Simulation summary

Compound; Case; Theory; Remark; A_iso(²⁹Si) [MHz]; Anisotropic part b of the silicon-29 hyperfine interaction (where A∥ = a + 2b) [MHz]
elemental silicon; C-vacancy complex (V_Si–C_Si), charge +1, spin 1/2, about C3v symmetry, nucleus: Si with 4 Si at 2.35 to 2.36 Å, 6.16 Å from the atom with the most spin, mean of 3 alike; DD-PBE0 on HSE06 geometries; "sensitive to the k-mesh; the isotropic part lacks core polarization"; -2.25; -1.40
4H-carborundum; substitutional Cl impurity at the C site (Cl_C), 4H polytype, charge +2, spin 1/2, on the hexagonal site of C, about Cs symmetry, nucleus: Si with 4 C at 1.87 to 1.90 Å, 3.15 Å from the atom with the most spin, mean of 2 alike; r²SCAN on HSE06 geometries; the isotropic part lacks core polarization; -21.6; -1.51